Task: estimate the HSE06 on r2SCAN geometries result for an O atom (bonded to 2 Ga and 1 Zn; to 2 Ga and 2 Zn without the defect; 2.47 Å from the defect) at an O vacancy (charge 0; the missing O was bonded to 1 Ga and 3 Zn; nearest metals Ga at 1.6 Å, Zn at 1.6 Å, Zn at 2.1 Å, Zn at 2.4 Å and Ga at 3.4 Å) in amorphous mixed oxide of indium, gallium and zinc in the atomic proportions 1:3:6 (remark: such values missed their lab check; a learned potential made the glass; the sign means little, as η is near 1).
Answer: quadrupole coupling C_Q of ¹⁷O -3.50 MHz

Task: estimate the r2SCAN+rVV10 result for Al/Nb-codoped HfO<sub>2</sub> in the antipolar Pbca phase, 6.25 cation% Al and 6.25 cation% Nb (clamped to the polar phase's (001) plane at +2% biaxial strain, in its own lowest orientation, one quasi-random Hf28Al2Nb2O64 cell).
Answer: effective coordination number of O 3.3 and mean bond length of O 2.123 Å